DFT results

crystal; case; functional; distance of the atom from the monolayer mid-plane [Å]; Q_B(Pt) [e]; Hirshfeld spin moment of Pt [μ_B]; spin moment of the whole cell (N↑ − N↓) [μ_B]; shortest Pt-S distance [Å]; shortest Pt-Mo distance [Å]
single Pt adatom on free-standing pristine monolayer 1H-MoS2 under 4% biaxial tensile strain; saddle-point geometry for through-sheet diffusion; r²SCAN+rVV10; 1.32; -0.13; 0.08; 2; 2.25; 2.50